Crystal  System  Method  Remark  Charge state of lowest formation energy for EF from Ev to Ec of 4H-SiC [e]
ordinary C–C bond in the vicinity of the interface of SiO2 with the polar surfaces of 4H-SiC (model 4)  1.1 Å into the 4H-SiC from interface 1, the Si face, (0001), of 4H-SiC against SiO2  DFT (r2SCAN)  one site in one model; shallow levels aren't counted  0.00